DFT-r2SCAN run on monoclinic Ga4PAs3 [Pm], neutral P vacancy (site 1 of 2), 32-site supercell, all Δμ = 0 relative to the elemental phases (remark: doubtful: it includes the strain energy of another functional's geometry) finished: defect formation energy = 3.5 eV
DFT-r2SCAN run on orthorhombic Co5NiB2 [Pmn21], P-on-B substitution (site 2 of 2), substituted fraction x = 1/8 (remark: doubtful) finished: substitution energy E_sub = -0.1 eV
vdW-DF-cx run on monoclinic Pd3Au4Cu [C2/m], neutral Pd vacancy (next to 8 Au and 4 Pd), 32 atoms per supercell (remark: doubtful: the average over energy may be far from the value at the Fermi level itself, and can even change the other way) finished: density of states within about 0.4 eV of the Fermi energy = 0.483 states/eV per atom
DFT-HSE06 run on Ti2Mo2N3 [I4/mmm], (100) surface, 6.3 Å film finished: density of states within about 0.2 eV of the Fermi energy = 0.387 states/eV per atom
r²SCAN+D3(BJ) run on orthorhombic Sc4TeSe3Cl4 [Fmm2] finished: mixing energy relative to ScSeCl and ScTeCl in the Pmmn structure = 11.98 meV atom⁻¹
DFT-HSE06 run on FrNaH2 [P4/nmm], neutral H interstitial, 32-atom cell (remark: doubtful: the cell's symmetry or starting geometry may have kept it from a lower structure) finished: calculated largest energy gap near the Fermi level = 1.852 eV, calculated energy of the lowest unoccupied state relative to the highest occupied state = 1.401 eV, cell spin magnetic moment = 1 μ_B
v2-sregTM run on La3ScSn12 [P4/mmm], neutral C interstitial, 32-atom cell finished: density of states within about 0.4 eV of the Fermi energy = 0.545 states/eV per atom
DFT-PBEsol run on cubic Cr6AlP [Pm-3], Cl-on-P substitution, substituted fraction x = 1/4 finished: density of states within about 0.4 eV of the Fermi energy = 0.766 states/eV per atom
revTPSS run on monoclinic Si (elemental silicon) [P21/m], (100)-oriented surface, hydrogen-terminated film, 14.2 Å thick finished: CBM depth below vacuum = 4.2 eV
DFT-PBEsol run on Sr3PtGa3Ge2 [P31m], neutral Ge vacancy, 27-atom cell finished: density of states within about 0.4 eV of the Fermi energy = 0.380 states/eV per atom
r²SCAN+SOC run on rhombohedral Ir3Cu2 [R-3m], (10-11)-oriented surface, 6.9 Å thick film (remark: doubtful: it includes the strain energy of another functional's geometry) finished: surface energy σ = 2.5 J m⁻²
DFT-HSE06 run on Sc6TaO12 [R-3], (10-11) surface, 11.8 Å film (remark: doubtful: it includes the strain energy of another functional's geometry) finished: surface energy σ = 1.2 J m⁻²
DFT-HSE06 run on rhombohedral Sc2GaAl2N5 [R3m], neutral N vacancy (site 4 of 5), 40 atoms per supercell finished: calculated largest energy gap near the Fermi level = 1.434 eV, calculated energy of the lowest unoccupied state relative to the highest occupied state = 0.000 eV
MACE-MPA-0 (machine-learned potential) run on hexagonal Ni6Ge2Si [P-62m], (10-10)-oriented surface, 16.7 Å thick film finished: surface energy σ = 1.8 J m⁻²
r²SCAN-L run on cubic BaMnAl3 [Pm-3m] finished: density of states within about 0.4 eV of the Fermi energy = 0.382 states/eV per atom
DFT-r2SCAN run on Ga4NPAs2 [Amm2], Si substituting for As, 1 in 8 finished: substitution energy E_sub = 1.6 eV